MnCu3Se4 (space group I-42m, tetragonal), calculated at 300 K by r2SCAN (remark: metallic, and in good metals electrons carry most of the heat; the lattice part leaves out scattering by electrons, so may be too high) → κ_lat (a axis) 3.9 W/mK, κph ∥ b 3.9 W/mK, κL,c 4.0 W/mK